Simulation summary

Compound; Case; Method; Remark; Result
free-standing single-layer graphene; one impact of a neutral 25 eV Cl atom, 0 K slab, normal-incidence trajectory whose line lies 1.10 Å and 1.11 Å from two C atoms at the top, taken at the projectile's force maximum; r2SCAN molecular dynamics; one trajectory, not a mean; "force on the projectile 23.4 eV/Å; distance from the projectile to the nearest C atom 1.53 Å; depth of the projectile (below the host's highest atom, negative above it) -0.88 Å; kinetic energy of the projectile 7.31 eV"
dissociation of adsorbed Al(CH3)2Cl into adsorbed Al(CH3)Cl and CH3 on Al-terminated Al3Ta(110) with 5.7 preadsorbed I atoms per nm²; 1.4 nm² surface supercell; optB88-vdW//rev-vdW-DF2; "the same calculation in rev-vdW-DF2 missed its lab check on clean surfaces' barriers; the surface itself rearranges; the saddle is mainly another motion than the bond's breaking"; energy of the transition state relative to the gas-phase reactant -0.82 eV
a single Pb adatom on Al(100); -; r2SCAN+rVV10; -; "distance to the nearest Al atom (at its lowest site) 2.92 Å; height above the clean surface's outermost atom (at its lowest site) 2.08 Å; magnitude of its Hirshfeld spin moment (at its lowest site) 0.00 μB"
bare rutile SnO2(110); ordered monolayer of the phosphonic acid C2H7O3P (R-PO(OH)2 → RPO3H* + H*, R = ethyl, H* on a surface anion); rev-vdW-DF2; "not checked against measurements; sensitive to the slab's thickness; a small difference, which magnifies errors; at one density or more, not every molecule is bonded to the surface; at one density or more, a proton has passed between the heads, so the equation gives their average form"; reaction energy per added molecule (on going from 3.11 to 4.66 per nm², negative if favourable) -1.3 eV